According to r2SCAN+rVV10 with HSE06 band edges, the Pd(001)/SrF₂(110) interface has an electron barrier of 4.46 eV. According to r2SCAN+rVV10, the Tl(0001)/Ni₂Si(210) interface has a work of separation of 1.61 J/m², a work of adhesion (at most twice the metal's surface energy) of 0.94 J/m², a contact angle of 0 degrees and a spacing of 2.24 Å. According to a dielectric-dependent hybrid+SOC, a Bi₀.₅La₀.₅YO₃/LaInO₃ heterostructure, coherently strained to (001)-oriented LaInO₃ has a hole barrier from the first layer into the second of 0.668 eV, a calculated first layer's gap of 4.027 eV and a calculated second layer's gap of 4.780 eV. According to r2SCAN+rVV10, P-3m1 MgCl2(0001) on F-43m BN(110) has a work of separation of 0.23 J/m², a shortest distance across of 3.31 Å and an interface dipole of -0.01 eV. According to r2SCAN with HSE06 band edges, a Ni₃Sn₄/CdS(0001) Schottky contact (remark: this method failed its lab check) has an electron barrier of 0.48 eV and a hole barrier of 1.68 eV. According to r2SCAN+rVV10 with HSE06 band edges, R3m MoS₂(0001) contacted by Cmcm YGe(001) (remark: this method failed a lab check: a barrier's change between two metals on one substrate) has an electron barrier of 0.36 eV and a hole barrier of 1.05 eV. At the r²SCAN level, the amorphous HfO₂–crystalline HfWC₂ interface, with 4.5 interfacial O atoms per nm² (remark: a learned potential made the glass; this method failed its lab check) shows an effective work function of 3.893 eV. At the r2SCAN with HSE06 band edges level, the amorphous Al₂O₃–crystalline HfWN₂ interface, with 2 interfacial O atoms per nm² (remark: a learned potential made the glass; doubtful) shows a hole barrier of 4.324 eV. According to r2SCAN+rVV10, the C2/c VS₄(111̄)/F4̄3m AgI(111)B interface has a work of separation of 0.21 J/m², a shortest distance across of 2.51 Å and an interface dipole of -1.14 eV. At the r2SCAN+rVV10 level, the Pm3̄m BaMoO₃(110)/Cmcm Hf₃AlN(001) interface shows a work of separation of 2.91 J/m², a shortest distance across of 2.08 Å and a contact potential of -0.29 eV. According to r2SCAN with HSE06 band edges, a Nb₆C₅/InP(110) Schottky contact (remark: this method failed its lab check) has an electron barrier of 0.21 eV and a hole barrier of 1.12 eV. According to r2SCAN+rVV10, the C2/c LaNbO₄(010)/R3̄m RbLaO₂(101̄4) interface has a work of separation of 0.97 J/m², a shortest distance across of 2.37 Å and an interface dipole of 2.17 eV. At the r²SCAN level, crystalline Cd on amorphous Al2O3 (remark: a learned potential made the glass) shows a work function of the parted electrode of 4.095 eV and a unrelaxed work of separation of 0.432 J/m². According to r2SCAN+rVV10, the Fm3̄m Rh(100)/P4/nmm SnO(001) interface has a shortest distance across of 2.79 Å and an interface dipole of 0.85 eV. According to r2SCAN+rVV10, the Fm3̄m LuS(100)/P6₃/mmc GaSe(0001) interface has a shortest distance across of 2.87 Å and an interface dipole of -1.74 eV. According to r2SCAN+rVV10 with HSE06 band edges, F-43m AlAs(110) on I-42d CuGaSe2(110) has a valence offset (film less substrate) of -0.12 eV. According to r2SCAN+rVV10 with HSE06 band edges, the R3̄c Ga₂O₃(101̄1)/C2/c ZnSiO₃(110) heterojunction has a valence offset (film less substrate) of 0.10 eV and a conduction offset (film less substrate) of -0.82 eV. At the r2SCAN with HSE06 band edges level, a NbB/β-Ga₂O₃(001) Schottky contact (remark: this method failed its lab check) shows an electron barrier of 0.36 eV and a hole barrier of 3.82 eV. At the r2SCAN+rVV10 with HSE06 band edges level, the Pnma Sb₂S₃(100)/I4̄2d CuGaTe₂(103) heterojunction shows a valence offset (film less substrate) of -1.14 eV and a conduction offset (film less substrate) of -0.55 eV. At the r2SCAN+rVV10 level, the I4̄2d AgInS₂(101)/I4̄2d AgGaSe₂(101) heterojunction (remark: not checked against measurements) shows a valence offset (film less substrate) of -0.25 eV and a conduction offset (film less substrate) of -0.28 eV. According to r2SCAN+rVV10, the P6₃/mmc MgMoN₂(0001)/Fd3̄m ZnGa₂O₄(111) interface has a work of separation of 4.48 J/m², a shortest distance across of 2.03 Å and an interface dipole of 0.88 eV. According to r2SCAN+rVV10, P6/mmm YbSi2(11-20) on P-3m1 ZrTe2(0001) has a work of separation of 0.60 J/m², a shortest distance across of 3.41 Å and a contact potential of -1.05 eV. According to r2SCAN+rVV10, the C2/m HgCdO₂(111̄)/Pm3̄m K₃OI(110) interface has a work of separation of 0.44 J/m², a shortest distance across of 2.64 Å and an interface dipole of 2.76 eV. According to r2SCAN with HSE06 band edges, the amorphous ZrO₂–Nb₃Pt interface (remark: a learned potential made the glass; doubtful) has a hole barrier of 3.869 eV. At the r2SCAN+rVV10 level, the Ia3̄ Lu₂O₃(110)/Pm3̄m NiAl(110) interface (remark: an idealized interface; this method failed its lab check) shows an inverse interface capacitance with frozen ions of 0.5 m²/F and an added equivalent oxide thickness with frozen ions of 0.2 Å. At the r2SCAN+rVV10 with HSE06 band edges level, P63/mmc Os(0001) on P63/mmc AgCoO2(0001) (remark: this method failed a lab check: a barrier's change between two metals on one substrate) shows an electron barrier of 1.48 eV and a hole barrier of 1.32 eV. According to r²SCAN, the amorphous Al₂O₃–crystalline VWC₂ interface, with 7 interfacial O atoms per nm² (remark: a learned potential made the glass; this method failed its lab check) has an effective work function of 4.830 eV. At the r2SCAN+rVV10 level, P-3m1 Ag2F(10-10) on Fm-3m NdN(100) (remark: this method failed a lab check: work of separation) shows a work of separation of 1.74 J/m². According to r2SCAN with hybrid band edges, the amorphous Zr₀.₇Nb₀.₃O₁.₃₁N₀.₅₆–4H-SiC interface (remark: a learned potential made the glass) has a hole barrier of 1.125 eV. At the r2SCAN+rVV10 level, the Al(001)/LiF(001) interface (remark: this method failed a lab check: a work of adhesion's change between two substrates) shows a work of separation of 0.19 J/m², a work of adhesion (at most twice the metal's surface energy) of 0.19 J/m² and a contact angle of 147 degrees. According to r²SCAN, largely disordered HfSr on amorphous Al2O3 with 2 O/nm² between them (remark: a learned potential made the glass) has a work function of the parted electrode of 2.754 eV and a unrelaxed work of separation of 3.969 J/m². According to dielectric-dependent PBE0, the amorphous Y₀.₉La₀.₁O₁.₂₉N₀.₁₄–SiGe interface (remark: a learned potential made the glass; this method failed its lab check) has a calculated insulator gap of 4.322 eV.